Relaxed structures from a DFT study of K substituting for Au at the Σ7 (321)[-111] symmetric tilt grain boundary in fcc Au; one K atom per 0.32 nm² of boundary, pulled along its normal at 0 K with the lateral lattice held, 44-site bicrystal 5.1 Å across at its narrowest with boundaries 12 Å apart

They can include metastable forms, forms that only their symmetry keeps from distorting, and reference structures, such as a clean host or a free molecule. Many lattices were held, and may come from another functional. Learned potentials proposed many of the starting structures, and made any amorphous part.

A periodic cell (42 Au and 2 K atoms), relaxed in RPBE with the lattice held, which leaves a compressive stress of 1.0 GPa along z:
44
Lattice="4.8478 4.5347 0 -2.4239 4.5347 0 0 0 26.7992" pbc="T T T"
Au 3.539 5.737 1.035
Au 1.107 7.413 1.502
Au 1.038 4.437 1.705
Au 1.124 1.587 2.375
Au -1.231 3.282 2.972
Au 3.65 4.81 3.703
Au 1.22 6.412 4.171
Au 1.202 3.541 4.65
Au -1.174 5.185 5.238
Au 3.636 6.794 5.82
Au 3.599 3.868 6.402
Au 1.223 5.513 6.987
Au 1.205 2.642 7.467
Au -1.225 4.244 7.937
Au 3.655 5.772 8.666
Au 1.297 7.467 9.263
Au 1.383 4.619 9.931
Au 1.314 1.642 10.138
Au -1.12 3.316 10.605
Au 0.872 3.079 12.516
K 3.775 4.787 12.515
Au 0.391 5.73 12.517
Au -1.121 3.316 14.427
Au 1.312 1.64 14.894
Au 1.382 4.617 15.1
Au 1.296 7.465 15.768
Au 3.653 5.771 16.364
Au -1.227 4.244 17.095
Au 1.202 2.641 17.564
Au 1.22 5.512 18.044
Au 3.596 3.868 18.629
Au 3.634 6.794 19.212
Au -1.177 5.185 19.795
Au 1.199 3.541 20.38
Au 1.217 6.412 20.86
Au 3.646 4.809 21.329
Au -1.235 3.282 22.06
Au 1.121 1.587 22.656
Au 1.035 4.435 23.328
Au 1.103 7.411 23.53
Au 3.536 5.736 23.996
Au 2.046 3.348 25.917
K -1.35 4.278 25.914
Au 1.554 5.991 25.916

A periodic cell (42 Au and 2 K atoms), relaxed in RPBE with the lattice held, which leaves a compressive stress of 1.6 GPa along z:
44
Lattice="4.8478 4.5347 0 -2.4239 4.5347 0 0 0 27.5577" pbc="T T T"
Au 3.501 5.776 1.227
Au 1.008 7.394 1.574
Au 1.047 4.462 1.998
Au 1.095 1.604 2.581
Au -1.268 3.297 3.131
Au 3.617 4.813 3.858
Au 1.192 6.446 4.297
Au 1.178 3.541 4.878
Au -1.207 5.184 5.411
Au 3.62 6.792 5.986
Au 3.6 3.864 6.56
Au 1.215 5.509 7.096
Au 1.202 2.607 7.669
Au -1.222 4.236 8.113
Au 3.662 5.751 8.838
Au 1.306 7.446 9.394
Au 1.357 4.587 9.989
Au 1.388 1.65 10.379
Au -1.098 3.27 10.745
Au 0.406 2.407 12.869
K 3.451 4.072 12.872
Au -0.179 5.015 12.865
Au -1.085 3.282 14.996
Au 1.405 1.661 15.356
Au 1.37 4.596 15.759
Au 1.321 7.455 16.349
Au 3.68 5.761 16.902
Au -1.203 4.244 17.629
Au 1.221 2.612 18.071
Au 1.234 5.516 18.648
Au 3.619 3.872 19.181
Au -1.208 2.264 19.756
Au -1.188 5.192 20.331
Au 1.197 3.547 20.865
Au 1.211 6.451 21.443
Au 3.633 4.82 21.883
Au -1.25 3.305 22.608
Au 1.109 1.61 23.164
Au 1.059 4.468 23.754
Au 1.024 7.403 24.159
Au 3.513 5.786 24.514
Au 2.62 4.057 26.643
Au 2.036 6.668 26.648
K -1.024 5.02 26.651

A periodic cell (42 Au and 2 K atoms), relaxed in RPBE with the lattice held, which leaves a compressive stress of 0.3 GPa along z:
44
Lattice="4.8478 4.5347 0 -2.4239 4.5347 0 0 0 28.3161" pbc="T T T"
Au 3.531 5.8 1.335
Au 1.026 7.382 1.568
Au 1.1 4.485 2.223
Au 1.143 1.617 2.71
Au -1.241 3.292 3.284
Au 3.646 4.831 3.967
Au 1.207 6.483 4.41
Au 1.201 3.542 5.064
Au -1.201 5.185 5.581
Au 3.628 6.797 6.145
Au 3.609 3.874 6.707
Au 1.206 5.518 7.228
Au 1.201 2.578 7.881
Au -1.238 4.23 8.322
Au 3.649 5.768 9.005
Au 1.265 7.444 9.578
Au 1.308 4.578 10.069
Au 1.38 1.678 10.718
Au -1.122 3.26 10.954
Au 0.149 2.349 13.224
K 3.267 3.865 13.222
Au -0.603 4.876 13.221
Au -1.119 3.265 15.492
Au 1.385 1.681 15.727
Au 1.312 4.578 16.38
Au 1.268 7.446 16.869
Au 3.653 5.771 17.44
Au -1.234 4.232 18.125
Au 1.204 2.58 18.567
Au 1.212 5.52 19.22
Au 3.613 3.876 19.738
Au 3.632 6.799 20.302
Au -1.197 5.187 20.864
Au 1.205 3.544 21.383
Au 1.211 6.484 22.037
Au 3.65 4.833 22.479
Au -1.236 3.295 23.162
Au 1.147 1.619 23.736
Au 1.104 4.486 24.226
Au 1.03 7.385 24.876
Au 3.533 5.804 25.111
Au 3.018 4.188 27.38
K -0.852 5.201 27.381
Au 2.265 6.716 27.381

A periodic cell (42 Au and 2 K atoms), relaxed in RPBE with the lattice held, which leaves a tensile stress of 1.6 GPa along z:
44
Lattice="4.8478 4.5347 0 -2.4239 4.5347 0 0 0 29.0746" pbc="T T T"
Au 3.54 5.78 1.401
Au 1.049 7.367 1.58
Au 1.136 4.491 2.39
Au 1.179 1.613 2.821
Au -1.22 3.266 3.406
Au 3.677 4.839 4.073
Au 1.217 6.497 4.546
Au 1.215 3.537 5.223
Au -1.197 5.171 5.749
Au 3.632 6.793 6.308
Au 3.611 3.881 6.87
Au 1.201 5.514 7.394
Au 1.2 2.554 8.072
Au -1.259 4.21 8.542
Au 3.637 5.789 9.212
Au 1.238 7.441 9.796
Au 1.281 4.565 10.226
Au 1.367 1.692 11.037
Au -1.125 3.279 11.216
Au 0.033 2.366 13.579
K 3.159 3.829 13.578
Au -0.796 4.852 13.578
Au -1.132 3.28 15.939
Au 1.359 1.693 16.119
Au 1.272 4.568 16.927
Au 1.229 7.446 17.359
Au 3.629 5.794 17.943
Au -1.269 4.218 18.61
Au 1.191 2.563 19.085
Au 1.192 5.523 19.759
Au 3.604 3.89 20.285
Au 3.623 6.803 20.846
Au -1.204 5.181 21.405
Au 1.208 3.547 21.932
Au 1.209 6.506 22.609
Au 3.669 4.85 23.081
Au -1.226 3.274 23.749
Au 1.174 1.621 24.334
Au 1.131 4.496 24.766
Au 1.045 7.371 25.572
Au 3.536 5.786 25.753
Au 3.207 4.211 28.113
K -0.751 5.235 28.112
Au 2.376 6.696 28.116

A periodic cell (42 Au and 2 K atoms), relaxed in RPBE with the lattice held, which leaves a tensile stress of 3.3 GPa along z:
44
Lattice="4.8478 4.5347 0 -2.4239 4.5347 0 0 0 29.8331" pbc="T T T"
Au 3.541 5.766 1.451
Au 1.065 7.363 1.591
Au 1.172 4.513 2.542
Au 1.211 1.623 2.92
Au -1.197 3.25 3.518
Au 3.716 4.857 4.172
Au 1.237 6.515 4.7
Au 1.236 3.545 5.369
Au -1.184 5.165 5.908
Au -1.202 2.26 6.472
Au 3.627 3.89 7.031
Au 1.205 5.509 7.573
Au 1.204 2.54 8.242
Au -1.273 4.198 8.769
Au 3.638 5.806 9.424
Au 1.228 7.432 10.018
Au 1.268 4.544 10.4
Au 1.373 1.695 11.347
Au -1.104 3.291 11.489
Au -0.026 2.385 13.932
K 3.105 3.818 13.923
Au -0.883 4.852 13.927
Au -1.113 3.302 16.369
Au 1.366 1.706 16.507
Au 1.257 4.555 17.458
Au 1.217 7.445 17.837
Au 3.624 5.818 18.435
Au -1.288 4.21 19.088
Au 1.19 2.551 19.614
Au 1.191 5.522 20.285
Au 3.612 3.902 20.823
Au 3.63 6.807 21.387
Au -1.197 5.177 21.946
Au 1.225 3.556 22.488
Au 1.225 6.526 23.157
Au 3.703 4.869 23.684
Au -1.209 3.259 24.341
Au 1.2 1.632 24.936
Au 1.161 4.522 25.314
Au 1.058 7.369 26.262
Au 3.534 5.77 26.406
Au 3.312 4.211 28.845
K -0.677 5.247 28.842
Au 2.455 6.679 28.846

A periodic cell (42 Au and 2 K atoms), relaxed in RPBE with the lattice held, which leaves a tensile stress of 4.6 GPa along z:
44
Lattice="4.8478 4.5347 0 -2.4239 4.5347 0 0 0 30.5915" pbc="T T T"
Au 3.505 5.759 1.5
Au 1.046 7.369 1.606
Au 1.173 4.552 2.686
Au 1.212 1.652 3.026
Au -1.202 3.254 3.625
Au 3.726 4.886 4.27
Au 1.233 6.545 4.857
Au 1.231 3.575 5.509
Au -1.201 5.181 6.065
Au -1.219 2.28 6.629
Au 3.613 3.914 7.195
Au 1.179 5.521 7.752
Au 1.177 2.55 8.404
Au -1.313 4.208 8.989
Au 3.614 5.84 9.632
Au 1.2 7.442 10.237
Au 1.239 4.542 10.573
Au 1.379 1.729 11.675
Au -1.092 3.337 11.756
Au -0.077 2.424 14.258
K 3.077 3.814 14.328
Au -0.935 4.886 14.298
Au -1.065 3.296 16.791
Au 1.382 1.686 16.924
Au 1.263 4.506 17.988
Au 1.227 7.407 18.321
Au 3.641 5.803 18.918
Au -1.29 4.172 19.567
Au 1.198 2.516 20.159
Au 1.2 5.49 20.807
Au 3.633 3.885 21.362
Au -1.203 2.253 21.928
Au -1.188 5.155 22.494
Au 1.245 3.551 23.049
Au 1.245 6.524 23.699
Au 3.732 4.866 24.291
Au -1.195 3.237 24.929
Au 1.216 1.635 25.535
Au 1.178 4.538 25.87
Au 1.042 7.36 26.956
Au 3.503 5.754 27.059
Au 3.359 4.191 29.573
K -0.652 5.263 29.58
Au 2.502 6.653 29.576
